{"compound": "surface step Rh(CH2CHCH2)* + O* → Rh* + CH2CH(CH2)O* on the Rh(100) surface", "method": "r2SCAN+rVV10//rev-vdW-DF2", "remark": "the same calculation in rev-vdW-DF2 missed its lab check; the saddle is only one stage's, and another may be higher; DFT didn't follow the whole path", "ETS − EIS, with the reactants adsorbed separately as the initial state [eV]": 1.71}